Calculated properties

Calculations on an O atom (bonded to 2 Ga and 1 Zn; 2.82 Å from the defect) (the lower in coupling of 2 such) at an O vacancy holding one H (charge -1; as H on metal; the missing O was bonded to 2 Ga and 1 Zn; nearest metals Ga at 1.6 Å, Zn at 1.6 Å, Ga at 1.9 Å, Zn at 3.6 Å and Ga at 3.8 Å) in InGaZnO4 with an amorphous structure with LAK on r²SCAN geometries (remark: such values missed their lab check; a learned potential made the glass; metals trap two of the electrons, and in HSE06 such forms are almost never as stable as charge +1; includes a lasting rearrangement of the glass; the sign means little, as η is near 1) yield a quadrupole coupling C_Q of ¹⁷O of -3.21 MHz.